DFT results

compound	symmetry	functional	bulk elastic modulus [GPa]
CuAu2P	No. 123	PET-MAD-S 1.6 (machine-learned potential)	138